Formula; Symmetry; Method; Density of states within about 0.2 eV of the Fermi level [states/eV per atom]; Mean Fermi velocity [10⁵ m/s]; Drude plasma energy (mean over directions) [eV]; Drude plasma energy (in the basal plane) [eV]; Drude plasma energy (along c) [eV]; Resistivity times mean free path, ρλ (mean over directions) [10⁻¹⁶ Ω m²]
CuAg; P63/mmc; r²SCAN; 0.263; 8.413; 6.507; 6.165; 7.142; 12.31